DFT results

Within r2SCAN meta-GGA, ZrPt4Al3 (R-3m, #166) is found to have a ρλ figure of merit along the worst transport axis of 21.2 ×10⁻¹⁶ Ω m². Ni2IrZn3 (P-3m1, #164) was studied in r2SCAN meta-GGA, where its ρλ figure of merit along the worst transport axis equals 20.5 ×10⁻¹⁶ Ω m². Ba2Rh3IrGe4 (P-4m2, #115) was studied in r2SCAN meta-GGA, where its ρλ figure of merit along the worst transport axis equals 38.9 ×10⁻¹⁶ Ω m². Within r2SCAN meta-GGA, Ca5Pt2Au (I4/mcm, #140) is found to have a ρλ figure of merit along the worst transport axis of 27.2 ×10⁻¹⁶ Ω m². Within r2SCAN meta-GGA, La2Rh3IrP4 (P-4m2, #115) is found to have a ρλ figure of merit along the worst transport axis of 45.7 ×10⁻¹⁶ Ω m². Au5GaAl (Imma, #74) was studied in r2SCAN meta-GGA, where its ρλ figure of merit along the worst transport axis equals 13.8 ×10⁻¹⁶ Ω m². Sr5Ag2Ga2 (Cmce, #64) was studied in r2SCAN meta-GGA, where its ρλ figure of merit along the worst transport axis equals 45.2 ×10⁻¹⁶ Ω m². Within r2SCAN meta-GGA, Ti5Ru6Sb (Immm, #71) is found to have a ρλ figure of merit along the worst transport axis of 39.2 ×10⁻¹⁶ Ω m². HfTi4N4 (I4/m) was studied in r2SCAN meta-GGA, where its ρλ figure of merit along the worst transport axis equals 13.5 ×10⁻¹⁶ Ω m². Pt5In3 (Cmmm, #65) was studied in r2SCAN meta-GGA, where its ρλ figure of merit along the worst transport axis equals 30.3 ×10⁻¹⁶ Ω m². Within r2SCAN meta-GGA, LaIrSiP (P4/nmm, #129) is found to have a ρλ figure of merit along the worst transport axis of 23.6 ×10⁻¹⁶ Ω m². Zr2NiZn3 (P63/mmc, #194) was studied in r2SCAN meta-GGA, where its ρλ figure of merit along the worst transport axis equals 19.2 ×10⁻¹⁶ Ω m² and its spin polarization of the current equals -18 %. Within r2SCAN meta-GGA, Co3Ga2Ge2 (Immm, #71) is found to have a ρλ figure of merit along the worst transport axis of 28.1 ×10⁻¹⁶ Ω m² and a spin polarization of the current of 27 %. Within r2SCAN meta-GGA, Sc2CrC3 (Pbam, #55) is found to have a ρλ figure of merit along the worst transport axis of 46.9 ×10⁻¹⁶ Ω m² and a spin polarization of the current of 8 %. Sc4RuAl3 (P4/mmm, #123) was studied in r2SCAN meta-GGA, where its ρλ figure of merit along the worst transport axis equals 28.4 ×10⁻¹⁶ Ω m². Nb3VB7 (Cmcm, #63) was studied in r2SCAN meta-GGA, where its ρλ figure of merit along the worst transport axis equals 23.5 ×10⁻¹⁶ Ω m². Sc6Pd5In (Immm, #71) was studied in r2SCAN meta-GGA, where its ρλ figure of merit along the worst transport axis equals 14.8 ×10⁻¹⁶ Ω m². NiRh3Ga4 (Fmmm, #69) was studied in r2SCAN meta-GGA, where its ρλ figure of merit along the worst transport axis equals 22.5 ×10⁻¹⁶ Ω m². Within r2SCAN meta-GGA, Nb4RhPt3 (C2/m, #12) is found to have a ρλ figure of merit along the worst transport axis of 10.5 ×10⁻¹⁶ Ω m². NbMnSi (P-62m) was studied in r2SCAN meta-GGA, where its ρλ figure of merit along the worst transport axis equals 28.6 ×10⁻¹⁶ Ω m². Within r2SCAN meta-GGA, Au7InGe2 (I4/mmm, #139) is found to have a ρλ figure of merit along the worst transport axis of 11.4 ×10⁻¹⁶ Ω m². Ta5Nb5Ir2 (C2/m, #12) was studied in r2SCAN meta-GGA, where its ρλ figure of merit along the worst transport axis equals 15.9 ×10⁻¹⁶ Ω m². Within r2SCAN meta-GGA, CaMgAg4In2 (R-3m, #166) is found to have a ρλ figure of merit along the worst transport axis of 14.9 ×10⁻¹⁶ Ω m². Sr2PtIn (Amm2, #38) was studied in r2SCAN meta-GGA, where its ρλ figure of merit along the worst transport axis equals 47.8 ×10⁻¹⁶ Ω m². Within r2SCAN meta-GGA, HfTaPd6 (P63/mmc, #194) is found to have a ρλ figure of merit along the worst transport axis of 52.6 ×10⁻¹⁶ Ω m². DyPt2In (P63/mmc, #194) was studied in r2SCAN meta-GGA, where its ρλ figure of merit along the worst transport axis equals 16.3 ×10⁻¹⁶ Ω m². Within r2SCAN meta-GGA, Sc2FeAl3 (P63/mmc) is found to have a ρλ figure of merit along the worst transport axis of 29.4 ×10⁻¹⁶ Ω m². Within r2SCAN meta-GGA, TiNi4Al3 (P4/mmm, #123) is found to have a ρλ figure of merit along the worst transport axis of 9.87 ×10⁻¹⁶ Ω m². SrAg8Al4 (I4/mmm, #139) was studied in r2SCAN meta-GGA, where its ρλ figure of merit along the worst transport axis equals 19.7 ×10⁻¹⁶ Ω m². Within r2SCAN meta-GGA, Ba8Pd2Ag (C2/m, #12) is found to have a ρλ figure of merit along the worst transport axis of 53.3 ×10⁻¹⁶ Ω m² and a spin polarization of the current of -10 %. MgPt4Zn2Ge (P4/mmm, #123) was studied in r2SCAN meta-GGA, where its ρλ figure of merit along the worst transport axis equals 15.3 ×10⁻¹⁶ Ω m². Ba2AgIn3Al4 (P-4m2) was studied in r2SCAN meta-GGA, where its ρλ figure of merit along the worst transport axis equals 48.0 ×10⁻¹⁶ Ω m².